Calculated properties

cubic Y2O3, vacancy–N defect pair (VO–NO), charge +2, spin 1/2, about C1 symmetry, nucleus: O with 4 Y at 2.24 to 2.34 Å, 3.23 Å from the atom with the most spin; r2SCAN on HSE06 geometries (remark: in a test radical the isotropic part was over 25% off the all-electron value); ¹⁷O isotropic hyperfine coupling constant -1.92 MHz; axial component of the ¹⁷O hyperfine tensor, (A∥ − A_iso)/2 -1.81 MHz
ordered Hf0.5Zr0.5O2 [Pc], Y–N defect pair (YZr–NO), polar orthorhombic phase, Hf and Zr in alternate (001) planes, charge +1, spin 1/2, on the O site with 2 Hf and 1 Zr at a mean 2.11 Å, about C1 symmetry, nucleus: O with 1 N at 1.36 Å, 1 Hf at 2.10 Å and 1 Zr at 2.26 Å, 1.36 Å from the atom with the most spin; PBEsol on HSE06 geometries; ¹⁷O isotropic hyperfine coupling constant -9.87 MHz; axial component of the ¹⁷O hyperfine tensor, (A∥ − A_iso)/2 -40.0 MHz; quadrupolar coupling constant χ of oxygen-17 -9.82 MHz; net spin within the atom's Voronoi cell 0.237 electrons
monoclinic HfO2 [P21/c], Sc on Hf's site next to Sn on Hf's site, charge 0, spin 1/2, about C1 symmetry, nucleus: O with 2 Hf at 2.02 to 2.10 Å and 1 Sc at 2.05 Å, 2.76 Å from the atom with the most spin; DD-PBE0 on HSE06 geometries; ¹⁷O isotropic hyperfine coupling constant -5.60 MHz; axial component of the ¹⁷O hyperfine tensor, (A∥ − A_iso)/2 -5.90 MHz; quadrupolar coupling constant χ of oxygen-17 0.71 MHz; net spin within the atom's Voronoi cell 0.033 electrons
α-quartz SiO2 [P3221], Ga on Si's site next to interstitial Cu, charge -1, spin 1/2, about C1 symmetry, nucleus: O with 2 Si at 1.61 to 1.69 Å, 2.77 Å from the atom with the most spin; PBEsol on HSE06 geometries (remark: this charge is never the stable one); ¹⁷O isotropic hyperfine coupling constant -75.1 MHz; axial component of the ¹⁷O hyperfine tensor, (A∥ − A_iso)/2 -16.0 MHz; quadrupolar coupling constant χ of oxygen-17 -4.49 MHz; net spin within the atom's Voronoi cell 0.108 electrons
α-Al2O3, Zr–Zr defect pair (ZrAl–ZrAl), charge +1, spin 1/2, about D3 symmetry, nucleus: O with 4 Al at 1.84 to 1.97 Å, 4.32 Å from the atom with the most spin, mean of 6 alike; DD-PBE0 on HSE06 geometries; ¹⁷O isotropic hyperfine coupling constant -0.90 MHz; axial component of the ¹⁷O hyperfine tensor, (A∥ − A_iso)/2 -0.16 MHz; quadrupolar coupling constant χ of oxygen-17 2.19 MHz; net spin within the atom's Voronoi cell 0.001 electrons
A-La2O3, Sr–N defect pair (SrLa–NO), charge +3, spin 1/2, on the O site with 4 La at a mean 2.39 Å, about C1 symmetry, nucleus: O with 1 N at 1.35 Å, 1 Sr at 2.45 Å and 3 La at 2.52 to 3.26 Å, 1.35 Å from the atom with the most spin, mean of 2 alike; PBEsol on HSE06 geometries; ¹⁷O isotropic hyperfine coupling constant -9.74 MHz; axial component of the ¹⁷O hyperfine tensor, (A∥ − A_iso)/2 -33.2 MHz; quadrupolar coupling constant χ of oxygen-17 -11.3 MHz; net spin within the atom's Voronoi cell 0.197 electrons
rutile (TiO2), vacancy–Mg defect pair (VO–MgTi), charge +1, spin 1/2, about C1 symmetry, nucleus: O with 3 Ti at 1.92 to 2.10 Å, 2.59 Å from the atom with the most spin; DFT-HSE06 (remark: this charge is never the stable one); ¹⁷O isotropic hyperfine coupling constant -11.1 MHz; axial component of the ¹⁷O hyperfine tensor, (A∥ − A_iso)/2 -9.06 MHz; net spin within the atom's Voronoi cell 0.051 electrons; s-projected spin magnetization within the atom's PAW sphere 0.002 electrons; PAW-sphere p spin population of the atom 0.047 electrons
baddeleyite (ZrO2), Hf–Ge defect pair (HfZr–GeZr), charge +1, spin 1/2, about C1 symmetry, nucleus: O with 1 Ge at 1.92 Å, 1 Hf at 2.26 Å and 2 Zr at 2.28 to 2.79 Å, 2.46 Å from the atom with the most spin; DFT-HSE06; ¹⁷O isotropic hyperfine coupling constant -17.2 MHz; axial component of the ¹⁷O hyperfine tensor, (A∥ − A_iso)/2 -17.1 MHz; quadrupolar coupling constant χ of oxygen-17 -4.55 MHz; asymmetry parameter of the electric-field-gradient (EFG) tensor 0.68; net spin within the atom's Voronoi cell 0.100 electrons; s-projected spin magnetization within the atom's PAW sphere 0.003 electrons